First-principles data

According to PBEsol, α-Ti (P63/mmc) (remark: doubtful) has an electronic DOS in a window of about ±0.2 eV centered on the Fermi energy of 1.067 states/eV per atom.